First-principles data

InSc (P4/mmm) by DFT (r2SCAN) → density ρ 5.95 g/cm³, signed distance to the hull of all other phases (positive above) -63 meV/atom, cohesive energy E_c 3.76 eV/atom, density of states at the Fermi level 0.54 per eV per atom